According to DFT-r2SCAN, Tb6ThSe8 in C2/m, monoclinic has an energy of formation of -2.05 eV per atom.
At the DFT-r2SCAN level, LaInTiO5 in Pnma, orthorhombic shows an energy of formation of -2.98 eV per atom.